Calculated properties

1. gallium mononitride, pair made of an In-for-Ga substitution and a Mn-for-Ga substitution, charge +1, spin 3/2, about C1 symmetry, nucleus: Ga with 4 N at 1.92 to 1.95 Å, 3.26 Å from the atom with the most spin: r2SCAN on HSE06 geometries quadrupole coupling eQVzz/h of ⁶⁹Ga 10.6 MHz, net spin on the atom (in its Voronoi cell) 0.015 electrons